First-principles data

Within GGA-PBEsol, tetragonal Rb2TeO2F4 (space group I4/m) (remark: doubtful) is found to have a hole effective mass (harmonic mean over directions) of 6.483 mₑ.